Computed values

| crystal | space group | system | functional | remark | result |
|---|---|---|---|---|---|
| rhombohedral SeTe₂ | R3m | +2.4% biaxial strain in the (0001) plane | rev-vdW-DF2 | - | computed band gap 0.17 eV |
| rhombohedral Ge₃Ta₅Ti | R3 | +0.8% biaxial strain in the (0001) plane | LDA | - | density of states within about 0.2 eV of the Fermi level 0.469 states/eV per atom |
| tetragonal Ag₃AlMn₂ | P4mm | - | r2SCAN | - | density of states within about 0.2 eV of the Fermi level 0.366 states/eV per atom; spin polarisation near the Fermi level -18.44 %; largest spin moment on one atom 4.119 μB |
| rhombohedral Mo₂NiTi | R3̄m | - | vdW-DF-cx | - | density of states within about 0.2 eV of the Fermi level 1.317 states/eV per atom; mean Fermi velocity 2.634 10⁵ m/s |
| TaCoSi | F-43m | - | PET-OMat-S (machine-learned potential) | without LO-TO splitting | highest zone-center phonon frequency 320 cm⁻¹ |
| trigonal ordered Ga₀.₅Sc₀.₅N | P3̄m1 | - | SCAN+rVV10 | - | volume 12.2 Å³ per atom |
| orthorhombic NiPtSi₂ | Pmc2₁ | on the lattice of IrPtSi2 | SevenNet-l3i5 (machine-learned potential) | - | bulk modulus 114 GPa |
| MgZnC2N4 | R-3m | - | WC | - | volume 10.8 Å³ per atom |